DFT results

formula; system; method; remark; change in n-type Schottky barrier height, ΔSBH_n (positive with rising EWF) [eV]
substitutional N at the O site in an amorphous HfO2 stack between TiN(001) electrodes; interface 1, a-HfO2 side, 4.5 Å from the electrode's surface plane, site bonded to 3 Hf, 8.6×10¹³ /cm²; r2SCAN; "one site in one model; the defect moves or rebonds away from this site; includes a wider rearrangement of the stack; only its sign was checked against measurements"; 0.38